- SnCrSrAs2 (Pbcm, no. 57): DFT (r2SCAN) D_calc 5.50 g cm⁻³, E_hull (compound itself excluded from the hull) 45 meV/atom, cohesive energy (E_coh) 3.51 eV/atom, density of states at the Fermi level 0.27 per eV per atom
- Bi2ZrO5 (Fdd2): r2SCAN+rVV10 magnetic moment per atom 0.0 μB per atom
- Cr2PoTe2 (C2/c): DFT (r2SCAN) average volume per atom 27 Å3/atom
- Ru3VGe2 (P4/nmm, no. 129): DFT (r2SCAN) calculated energy band gap 0.0 eV